DFT results

[G₀W₀@r²SCAN, with the vacuum from r²SCAN] (111) YSc3O6 surface (Ia-3): G0W0 electron affinity of the most stable surface = 1.36 eV, ionisation energy of the most stable surface (G₀W₀) = 7.60 eV
[G₀W₀@r²SCAN, with the vacuum from r²SCAN] (11-22) LaZrSbO6 surface (P312) (remark: about 0.5 eV more on a face of like energy): G0W0 electron affinity of the most stable surface = 2.38 eV, ionisation energy of the most stable surface (G₀W₀) = 8.12 eV